Cs₂KRbTe₆ (space group Cm) by PET-OMAD-S (machine-learned potential) => bulk modulus K 16 GPa